Simulation summary

Si(100)-(2×1):H with one H on each dimer atom, etch step (*Ge)(*Si)(*SiH)SiF + HF(g) → (*Si)(*SiH)SiF2 + *GeH (HF breaking the Si-Ge back bond; Ge in place of one of the site's Si neighbours), simulation cell with a 1.18 nm² cross-section parallel to the surface | transition-state theory on HSE06-D3(BJ)//r2SCAN+rVV10 (remark: r2SCAN+rVV10 missed its lab check on barriers) | log10 of the rate of crossing the barrier in s⁻¹ (from the gas at 1 Torr, per free site, 25 °C) -18.2 | log10 of the rate of crossing the barrier in s⁻¹ (from the gas at 1 Torr, per free site, 250 °C) -9.1 | log10 of the rate of crossing the barrier in s⁻¹ (from the gas at 1 Torr, per free site, 600 °C) -4.2 | log10 of the rate constant of crossing the barrier in s⁻¹ (from the adsorbed state, 25 °C) -13.4 | log10 of the rate constant of crossing the barrier in s⁻¹ (from the adsorbed state, 250 °C) -2.4 | log10 of the rate constant of crossing the barrier in s⁻¹ (from the adsorbed state, 600 °C) 3.4
tetragonal moly disilicide [I4/mmm, tetragonal], suspended (001)-oriented film, 1.17 nm in thickness,, 9-atomic-layer slab, both surfaces Si-terminated, unrelaxed spacing of 1.29 Å to the subsurface Mo layer, T = 300 K, transport along [110] | DFT-r2SCAN (remark: not checked against measurements) | ballistic conductance per width (Fermi level shifted by -0.2 eV) 6.19 G₀/nm | ballistic conductance per width (Fermi level shifted by -0.1 eV) 3.38 G₀/nm | ballistic conductance per width (Fermi level shifted by +0.1 eV) 4.61 G₀/nm | ballistic conductance per width (Fermi level shifted by +0.2 eV) 5.29 G₀/nm
SiHCl2(a) → SiCl2(a) + H(a) on the Rh(111) facet | optB88-vdW//rev-vdW-DF2 (remark: the same calculation in rev-vdW-DF2 missed its lab check; the saddle is mainly another motion than the bond's breaking) | activation barrier from the adsorbed reactant 0.21 eV
aluminium nitride, aluminum-site yttrium next to a vacancy on the aluminum sublattice (YAl–VAl), total spin moment of 2 μB in the +1 charge state and 3 μB in the 0 charge state, with a metastable structure in the +1 charge state | HISS (remark: the same atoms are lower as another defect; may be a broken-symmetry spin state; the spin is unsure; such barriers missed their lab check, and real ones can be far lower) | classical capture barrier from the configuration-coordinate curves (hole capture at charge 0) 0.04 eV | Marcus capture barrier (hole capture at charge 0) 0.08 eV
single gas-phase pair of neutral S and Os atoms, lowest-lying state found, taken as positive with the positive pole at Os | scalar-relativistic r2SCAN | dipole moment (0.7 Å apart) -0.45 D | dipole moment (0.8 Å apart) 1.25 D | dipole moment (0.9 Å apart) 2.54 D | dipole moment (1 Å apart) -1.60 D | dipole moment (1.1 Å apart) -0.76 D | dipole moment (1.2 Å apart) -1.13 D
hydrogenated silicon-rich silicon nitride (SRN, a-SiN:H, H atomic fraction 13%) represented by Si52N56H16, reaction Si-N + HF → Si-F + H-N of one molecule with one Si-N bond, one site selected as typical, initial bond length 1.75 Å, attacked Si linked to 1 H and 3 N, leaving-group N to 3 Si at 108° and 125° to the bond being broken | r2SCAN+rVV10 (remark: the glass is a bond-switching model; the attacked bond doesn't fully break) | calculated gap of the cell at Γ (at the transition state) 2.46 eV | calculated gap of the cell at Γ (in the product) 2.43 eV
amorphous TiO2 with 4.1 OH per nm², reaction BuSH → SBu* + H* (by S-H scission; BuSH = butanethiol), 1.46 nm² cell | r2SCAN+rVV10 (remark: not checked against measurements; one patch of a glass that a learned potential made; the product is barely a minimum) | reaction energy (from the separated reactants to the adsorbed products) -0.82 eV
gas-phase dissociation GeMe3(OPh)⁻ → GeMe2(OPh)⁻ + CH3 | ωB97M-V//ωB97X-D3(BJ) (remark: not checked against measurements; the ion is at best metastable) | dissociation energy at 0 K 0.78 eV
single gas-phase pair of neutral Be and Mn atoms, Mn → Be (at rest), vs. E_lab, classical scattering on the repulsive part of V(r), lowest state found | scalar-relativistic r2SCAN (remark: not checked against measurements) | nuclear stopping cross section (at 710 eV) 287 eV Å² | nuclear stopping cross section (at 2129 eV) 458 eV Å² | nuclear stopping cross section (at 7096 eV) 629 eV Å² | nuclear stopping cross section (at 21288 eV) 737 eV Å²
amorphous Al2O3 on amorphous InGaZnO4, Al atom (bonded to 3 O at 1.77 to 2.01 Å; 1.6 Å from the defect's centre; 3.7 Å into the amorphous Al2O3 from the interface) at an O vacancy (charge 0; 5.1 Å into the amorphous Al2O3 from the interface) in a stack | r2SCAN ΔSCF on HSE06 geometries (remark: atoms' shifts narrowly missed their lab check; one small model of the interface; the frozen core made Al's shifts 12% off in test molecules) | core-level Al 2p binding-energy shift (relative to the mean line inside the amorphous Al2O3 without the defect) -0.87 eV
single gas-phase pair of neutral Ar and Ba atoms, classical trajectories on the repulsive branch of the lowest potential curve found, at the stated c.m. energy | scalar-relativistic MP2 (remark: not checked against measurements) | momentum-transfer cross section (at 100 eV) 5.23 Å² | momentum-transfer cross section (at 300 eV) 3.01 Å² | momentum-transfer cross section (at 1000 eV) 1.45 Å² | momentum-transfer cross section (at 3000 eV) 0.705 Å²
gas-phase reaction SiMeCl3 + HF → SiMeFCl2 + HCl | CCSD(T)//PBE0-D3(BJ) (remark: not checked against measurements; the barrier from the reactants' complex may be much higher) | activation enthalpy at 298 K (one step, from separated reactants) 126.6 kJ/mol
NH2⁺ + B(NH2) + 2e⁻ fragmentation channel of gas-phase B(NH2)2 under electron impact | B2GP-PLYP-D3(BJ)//ωB97X-D3(BJ) (remark: not checked against measurements) | thermochemical threshold energy at 0 K 15.06 eV
MgO [Fm-3m], Mn on Mg's site, charge +2, 3 unpaired electrons, no free-carrier scattering | HSE06 (partly with r2SCAN force constants) + T-matrix and Boltzmann transport (remark: the same calculation in r2SCAN missed its lab check on dopants that give free carriers; the defect's scattering is probably a little low; leaves out scattering by the defect's spin or reorientation) | threshold defect concentration (lowering the lattice thermal conductivity at 300 K by 10%) 4.9e+19 cm⁻³ | threshold defect concentration (lowering the lattice thermal conductivity at 300 K by 50%) 9.2e+20 cm⁻³
theta-Al2O3 (100) slab model (space group C2/m, 6 cation layers, no substrate), indexed with a = 11.8 Å, b = 2.9 Å, c = 5.6 Å, (2×1) slab, each surface with 3 adsorbed H2O per 33 Å² | one-shot HSE06 on r2SCAN+rVV10 orbitals and geometries (remark: not checked against measurements; some molecules are loosely bound and turn easily; sensitive to the arrangement of H; the k-mesh can miss a band edge) | electron affinity (from the bulk band edge, mean of both faces) -0.24 eV
bare W(110), reaction C2F3O* → CF3* + CO* at a full inhibitor layer of CF3COOH (bound by CF3COOH → C2OF3* + O* + ½ H2; 3.4 per nm²), 1.48 nm² cell | transition-state theory on r2SCAN+rVV10 (remark: this method missed its lab check on layers' densities and losses; faster ways of decomposing weren't searched; the product can fall back, so it assumes a further step that takes 1 s; the products may lie far above their lowest places) | log10 of the net rate per site in s⁻¹, ignoring competing reactions (150 °C) -13.2 | log10 of the net rate per site in s⁻¹, ignoring competing reactions (250 °C) -10.7 | log10 of the net rate per site in s⁻¹, ignoring competing reactions (350 °C) -9.0 | log10 of the net rate per site in s⁻¹, ignoring competing reactions (450 °C) -7.7
InGaZnO4 (amorphous, low density, 5.24 g/cm³), O atom (of a hydroxyl; neighbours Zn at 2.01 Å (which has 4 O), In at 2.26 Å (6 O), In at 2.29 Å (3 O); H at 0.972 Å; 0.97 Å from the defect) at interstitial H (charge -1; as a hydroxyl; nearest metals Zn at 2.4 Å, Ga at 2.6 Å, In at 2.6 Å, In at 2.7 Å and Ga at 2.9 Å) | LAK ΔSCF on r2SCAN geometries (remark: a learned potential made the glass; metals trap two of the electrons, and in HSE06 such forms are almost never as stable as charge +1; without the cell's charged background, about 0.2 eV higher per unit of positive charge) | core-level O 1s binding-energy shift (relative to its element's mean in the defect-free film) 1.64 eV
gas-phase dissociative ionization e⁻ + AlF3(OMe2) → AlF3 + Me2O⁺ + 2 e⁻ | PBE0-D3(BJ)//ωB97X-D3(BJ) (remark: not checked against measurements) | thermochemical threshold energy at 0 K 11.06 eV
amorphous SiO2 with 4.1×10¹⁴ OH/cm², (cyclopentadienyl)tris(dimethylamido)hafnium adsorbed on a full inhibitor layer of butyltrihydroxysilane (bound by Si(nBu)(OH)3 + H* → SiC4H11O2* + H2O; 2.8 per nm²), cell footprint 1.45 nm² | rev-vdW-DF2//r2SCAN+rVV10 (remark: not checked against measurements; one patch of a glass that a learned potential made; the slab has a lower form) | molecular adsorption energy (negative if bound) -0.88 eV
Ge-substituted InP (F-43m, P-site dopant fraction 6.25%, dopant concentration 1.2×10²¹ cm⁻³), periodic dopant array, charge state q = 0, cell fixed to the undoped r2SCAN+rVV10 lattice, no SOC | HSE06 on r2SCAN geometries (remark: not checked against measurements) | shift of the valence band edge on doping (aligned at the host's cores) 0.293 eV | spectral weight kept by the valence band edge 85 % | share of the valence band edge on Ge 13 % | shift of the conduction band edge on doping (aligned at the host's cores) 0.123 eV | spectral weight kept by the conduction band edge 97 % | share of the conduction band edge on Ge 2.6 %
the reaction CHCHCHCCHO* + O* → CCHCHCCHO* + OH* on Ir(111) | RPBE//rev-vdW-DF2 (remark: not checked against measurements) | reaction energy (each species adsorbed separately) 0.27 eV
beta-Ga2O3 [C2/m], C on O's site next to a vacancy of O, in its lowest form at each charge | DD-r2SCAN (remark: not checked against measurements) | lowest principal value of the elastic dipole (positive if it expands the crystal) (charge -2, Fermi level at the valence band top) 3.9 eV | middle principal value of the elastic dipole (positive if it expands the crystal) (charge -2, Fermi level at the valence band top) 10.1 eV | highest principal value of the elastic dipole (positive if it expands the crystal) (charge -2, Fermi level at the valence band top) 15.5 eV
hexagonal CaZnSn [P6_3/mmc, hexagonal], r2SCAN-optimized geometry | DFT-HSE06 (remark: its Fermi surface is small, so slight doping could change this greatly) | product ρλ of resistivity and mean free path (constant mean free path, along a) 128 ×10⁻¹⁶ Ω m² | product ρλ of resistivity and mean free path (constant mean free path, along c) 498 ×10⁻¹⁶ Ω m² | product ρλ of resistivity and mean free path (constant mean free path, from the conductivity's mean over directions) 170 ×10⁻¹⁶ Ω m²
HCO* → CO* + H* on the N-terminated ε-TaN(10-11) surface | rev-vdW-DF2 (remark: the saddle has no imaginary mode on a rigid slab; the barrier may be too low, as DFT didn't follow the whole path) | C-H distance in the transition state (breaking bond) 1.92 Å | net Bader charge on the adsorbate in the transition state -0.97 e | zero-point correction to the forward barrier -0.14 eV